Simulation summary

iron boride (Fe5B2) (Cmmm, no. 65), (100) face, 5.8 Å slab by r2SCAN -> total magnetic moment per atom 1.88 μB/atom